Computed values

formula & space group & system & theory & remark & result \\
\hline
Ba2CN2O & R-3m, rhombohedral & - & MS1 & - & electron effective mass 0.90 m_0 \\
Se2PtS6 & C2/m & - & r2SCAN+D3(BJ) & doubtful & hole conductivity effective mass (directional harmonic mean) 0.813 m_0 \\
AlGa2P2As & I-4m2, tetragonal & at 2 GPa & r²SCAN & - & lattice parameter along the a axis 3.884 angstrom; lattice parameter c 16.42 angstrom; mass density 4.065 g/cc; nearest-neighbor distance averaged over all atoms 2.367 angstrom; shortest As–neighbor distance in the first coordination shell 2.413 angstrom; longest As–X distance (X = first-shell neighbor) 2.413 angstrom \\
Y4PNS2 & P2/m, monoclinic & - & LDA & - & density of electronic states g(E) within roughly 0.2 eV on either side of the Fermi level 0.293 states/eV per atom \\